Calculated properties

SevenNet-l3i5 (machine-learned potential) gives Mg2Si2PSbAs2 (C2, #5) a volume per atom of 25 A^3/atom.